First-principles data

According to LDA, NbRhPtAg (space group I-4m2) has a mean atomic volume of 15.1 Å³ per atom.
According to GFN1-xTB (tight binding), InGa3PAs3 (space group R3m, no. 160) has a lowest Γ-point phonon frequency excluding acoustic modes (imaginary reported as negative) of 29.53 cm-1.
At the r2SCAN level, Cs2AgTlCl5F (space group I4mm) shows a mean atomic volume of 28.0 Å³ per atom.
At the r2SCAN level, Mg2ZnCd3O6 (space group P1, no. 1) shows a theoretical density of 5.464 g/cm3, a mean nearest-neighbour (NN) spacing of 2.020 Å, an a-axis length of 5.874 Å, a b lattice parameter of 5.886 Å, a cell length c of 5.893 Å and a mean separation ⟨d⟩ between zinc and its 4 closest neighbors of 1.996 Å.